Computed values

According to r2SCAN+rVV10, AgMgGaTe3 in Cm, no. 8 has a computed lowest direct bandgap of 0.64 eV.